{"compound": "amorphous ZrO2 on amorphous Al2O3", "system": "Zr atom (bonded to 6 O at 2.04 to 2.24 Å; 3.6 Å from the defect's centre; 3.6 Å into the amorphous ZrO2 from the interface) at an O vacancy (charge 0; 4.2 Å into the amorphous ZrO2 from the interface) in a stack", "method": "HSE06 ΔSCF", "remark": "atoms' shifts narrowly missed their lab check; one small model of the interface; includes a wider rearrangement of the stack", "Zr 3d BE shift (reference: mean peak position inside the amorphous ZrO2, defect absent) [eV]": -0.64}
{"compound": "monoclinic O2Zr", "space_group": "P21/c", "system": "Be_{Zr}, charge 0, atom: Zr with 7 O at 2.04 to 2.29 Å and 1 Be at 2.79 Å, 2.8 Å from the defect", "method": "PBEsol ΔSCF on r2SCAN geometries", "remark": "such values missed their lab check, which had only other elements; metastable, as the same atoms form a lower defect", "Zr 3d core-level shift (CLS) referenced to the ideal bulk crystal [eV]": -0.04}